First-principles data

[r2SCAN] Na6MgCl8 (Fm-3m): shear modulus of elasticity = 15.1 GPa, modulus of elasticity in tension = 37 GPa